bare Ru(0001), surface Ru atom (bonded to 9 Ru, and to Br of the adsorbate; level with the adsorbate-free surface's top heavy atom; one of 9 alike) beside reacted SiBr4 (split into BrSi (on Ru) and 3 × Br (on Ru)), coverage 0.99 per nm² / r2SCAN+rVV10 (remark: other products may be lower) / shortest bond length Ru-Ru: 2.57 Å / longest bond length Ru-Ru: 2.74 Å / bond length Ru-Br (to the adsorbate): 2.59 Å